When a Cl atom (in Cl2Ge; bonded to Ge, and to Ru of the surface) of reacted GeCl4 (split into Cl2Ge (on O and Ru) and 2 × Cl (on Ru)) on O-precovered Ru(0001) (0.25 ML, hcp sites, 2×2) (adsorbate coverage of 0.99 per nm²) is calculated with PBEsol ΔSCF on r2SCAN+rVV10 geometries (remark: its lab check passed, but had no case like this; other products may be lower), the Cl 2p3/2 core-level binding energy relative to E_F (calibrated against one experimental peak) is 198.25 eV. When the reaction RhCp(CO)2* → Rh(cyclo[CCHCHCHCH])(CO)2* + H* on Al/Rh-terminated RhAl(110) is calculated with harmonic transition-state theory on rev-vdW-DF2 (remark: this method missed its lab check on barriers), the base-10 logarithm of the forward reaction rate constant in s⁻¹ at 200 °C is 6.2, the base-10 logarithm of the forward reaction rate constant in s⁻¹ at 300 °C is 7.3, the base-10 logarithm of the forward reaction rate constant in s⁻¹ at 400 °C is 8.2, the log10 of the backward rate constant in site⁻¹ s⁻¹ at 300 °C and unit coverages is 4.9 and the log10 of the reaction probability per gas-surface collision at 300 °C is 0.0. We ran HSE06 on Li and Ga co-doped wurtzite ZnO (8.33% and 8.33% of cation sites, respectively) (σ = 0, single SQS configuration, Zn40Li4Ga4O48) (remark: not checked against measurements) and found that its longitudinal bulk acoustic wave velocity along the c axis, open circuit is 6.12 km s⁻¹. We ran HSE06 on substitutional Cu on the Ga site (CuGa) in wurtzite GaN (charge 0, spin 1, about Cs symmetry, nucleus: Ga with 4 N at 1.94 to 1.96 Å, 3.23 Å from the atom with the most spin) and found that its integrated spin magnetization in the atom's Voronoi volume is 0.001 electrons, its local s-channel spin population (PAW-sphere projection) is -0.002 electrons and its d-projected spin magnetization within the atom's PAW sphere is 0.004 electrons.